We ran HSE06 on a neutral Li interstitial (Liᵢ) in TiZrGe₄O₁₂ [No. 5] (36-atom simulation cell) and found that its computed widest gap near the Fermi level is 3.340 eV, its computed gap between filled and empty levels is 1.750 eV, its net spin moment of the cell is 1 μB and its largest spin moment on one atom is 0.732 μB.
We ran r²SCAN on RuZr₂Si₂ [No. 71] and found that its lattice constant a is 3.834 Å, its lattice constant b is 5.284 Å, its lattice constant c is 8.255 Å, its density is 6.746 g/cm³, its mean distance to the nearest neighbour is 2.563 Å and its mean distance from Ru to its 4 nearest neighbours is 2.395 Å.
We ran MACE-MPA-0 (machine-learned potential) on Al₅Ir₄Ti [No. 123] and found that its lowest optical phonon at the zone centre (negative if imaginary) is 57.78 cm⁻¹.
We ran PBEsol on Y2VAsO8 [I-4m2] (remark: without LO-TO splitting) and found that its highest zone-center phonon frequency is 895 cm⁻¹.
We ran r²SCAN on Ba2LiAgHfS5 [P-1] and found that its hole mass (harmonic mean over directions) is 0.771 m_e.
When the PdSc(010) surface [No. 63] (9.8 Å thick film) is calculated with HSE06, the computed band gap is 0.00 eV. When bulk PdSc (CsCl type, Pm-3m) is measured, the band gap is 0 eV (a metal, no gap).
We ran r²SCAN on Ir₃Cr [No. 59] and found that its volume is 13.5 Å³ per atom.
We ran HISS on the Al₂Ta₄CN(11-20) surface [No. 164] (4.5 Å thick film) (remark: doubtful: it includes the strain energy of another functional's geometry) and found that its surface energy is 2.70 J/m².